Mg2AgAlS4 (I-42m), (100) surface, 11.3 Å film; HSE12s; theoretical band gap: 2.55 eV
UAs2 (P4/nmm), (100) surface, 9.8 Å film; LDA; work function: 4.04 eV
hexagonal ScAuSn (P6₃mc), (101̄0) face, thickness t = 7.8 Å; HSE06; work function: 4.35 eV
Cu8Zn4Sn4CSe15 (Cm); HSE06; theoretical widest gap near the Fermi level: 0.262 eV; theoretical gap between filled and empty levels: 0.000 eV
hexagonal BaCaAs₂ (P6̄m2), (112̄0) face, thickness t = 11.8 Å; HSE06; theoretical smallest direct gap: 0.437 eV
Pd3Al (I4/mcm); PET-OMat-S (machine-learned potential); volume: 14.9 Å³ per atom
monoclinic Pt₇Ag₅ (P2/m), (100) face, thickness t = 17.8 Å; TM; density of states within about 0.2 eV of the Fermi level: 0.905 states/eV per atom
monoclinic Zr₂TiN₂ (C2/m), (001) face, thickness t = 11.3 Å; SevenNet-l3i5 (machine-learned potential); surface energy: 1.35 J/m²
orthorhombic Mn₂Fe₂Ni₂Pd (Imm2); MACE-MPA-0 (machine-learned potential); volume: 12.0 Å³ per atom
orthorhombic Ca₂VO₄ (Pbam); TASK; net moment: 0.14 μB per atom
ZrFe5Ga7 (C2), neutral Ga vacancy (next to 4 Fe and 6 Ga), 26-atom cell, from the pure elements; rMS-RPBEl (remark: doubtful: it includes the strain energy of another functional's geometry); defect formation energy: 1.54 eV
HfTiSSe3, neutral Ti-on-Hf antisite in a sheet, 36-atom cell, from the pure elements; PBEsol; defect formation energy: 0.55 eV
Sc5Co4Sn (P4/mmm), (110) surface, 6.5 Å film; HSE06 (remark: doubtful); net moment: 0.24 μB per atom
hexagonal CsGdS₂ (P6₃/mmc), bismuth at the sulfur position, 1-in-16 replacement; PBEsol (remark: doubtful: the run may have ended in a false, metastable or unconverged electronic or spin state); net spin moment of the cell: 56.56 μB
PtHg, (110) film, about 8 Å thick, with Cd for the outermost Hg; LDA (VWN); theoretical band gap: 0.00 eV
TiAl2Br8 (C2/c), Hg substituting for Al, 1 in 8; HSE06+D3(BJ); theoretical gap between filled and empty levels: 0.891 eV; net spin moment of the cell: 7 μB; largest spin moment on one atom: 1.644 μB